Simulation summary

When HfZr2N [Cmc21] is calculated with r2SCAN+SOC, the mean density of states in a window of roughly ±0.2 eV centred on EF is 0.586 states/eV per atom.
When Ti₂ZnAl₃ (101̄0) [P6₃/mmc] (film thickness 4.4 Å) is calculated with HSE06, the mean density of states in a window of roughly ±0.2 eV centred on EF is 0.431 states/eV per atom.
We ran HSE06 on a (100) surface slab of Co₃Ga (thickness of about 7 Å, with substitution of the outermost Ga by Al) and found that its mean density of states in a window of roughly ±0.2 eV centred on EF is 0.251 states/eV per atom, its spin polarization near EF is -8.85 % and its largest single-site spin moment (m_max) is 1.901 Bohr magnetons.
When Ta₅Cr (110) [C2/m] (film thickness 9.1 Å) is calculated with PBEsol (remark: doubtful), the mean density of states in a window of roughly ±0.2 eV centred on EF is 1.139 states/eV per atom.
When a (0001) surface slab of V (vanadium) (thickness of about 11 Å, with substitution of the outermost V by Nb) is calculated with LDA, the mean density of states in a window of roughly ±0.2 eV centred on EF is 1.589 states/eV per atom.
We ran PBEsol on the (110) surface of WMoPd4 [P4/mmm] (7.7 Å film) and found that its mean density of states in a window of roughly ±0.2 eV centred on EF is 0.829 states/eV per atom.
We ran r2SCAN+SOC on TaVMoC₂ (112̄0) [R3m] (film thickness 6.0 Å) and found that its mean density of states in a window of roughly ±0.2 eV centred on EF is 0.654 states/eV per atom.
When CrNi₄ (110) [I4/m] (film thickness 11.7 Å) is calculated with r2SCAN, the mean density of states in a window of roughly ±0.2 eV centred on EF is 1.371 states/eV per atom.